At the rev-vdW-DF2 level, Ti(CH2) on the Si/Ti-terminated C54 TiSi2(131) surface (a < b < c setting) shows a d(Ti–H) in the adsorbate of 2.10 Å.